Simulation summary

According to TASK, an N vacancy near the interface of SiO₂ on the polar faces of Al₀.₂₅Ga₀.₇₅N (in Al₀.₂₅Ga₀.₇₅N, 5.9 Å from interface 2 (Al₀.₂₅Ga₀.₇₅N (0001̄), N face, against SiO₂), 2 Al + 2 Ga neighbours) (remark: one site in one model; a metastable level in HSE06; not converged with the cell's size; an unsure charge correction; the same calculation in HSE06 missed its lab check) has a (+3/+2) charge transition level above the VBM of Al₀.₂₅Ga₀.₇₅N of 0.67 eV and a (+2/+1) charge transition level above the VBM of Al₀.₂₅Ga₀.₇₅N of 0.80 eV. According to hybrid DFT (HSE06), aluminum vacancy near the Al₂O₃/Al₀.₂₅Ga₀.₇₅N(0001) interface (3.4 Å deep in Al₀.₂₅Ga₀.₇₅N from interface 1, the Ga-polar (0001) face of Al₀.₂₅Ga₀.₇₅N in contact with Al₂O₃, 4-fold N coordinated) (remark: one site in one model; a broken-symmetry spin state; this method missed its lab check) has a (+1/0) charge transition level above the VBM of Al₀.₂₅Ga₀.₇₅N of 0.85 eV, an E_CBM(Al₀.₂₅Ga₀.₇₅N) − ε(+1/0) of 2.87 eV, a (+1/0) charge transition level above the VBM of amorphous Al₂O₃ of 1.06 eV and a CTL (+1/0) depth below the a-Al₂O₃ CBM of 4.38 eV. According to TASK, a vacancy on the Ga site near the interface of Si₃N₄ on both polar surfaces of Al₀.₂₅Ga₀.₇₅N (depth 3.9 Å in Al₀.₂₅Ga₀.₇₅N, interface 2 = N-polar (0001̄) Al₀.₂₅Ga₀.₇₅N meeting Si₃N₄, 4 N nearest neighbours) (remark: one site in one model; one charge is only metastable; the defect moves or rebonds away from this site; the same calculation in HSE06 missed its lab check) has a (+4/+3) charge transition level above the VBM of Al₀.₂₅Ga₀.₇₅N of -0.04 eV and a (+2/+1) charge transition level above the VBM of Al₀.₂₅Ga₀.₇₅N of -0.23 eV.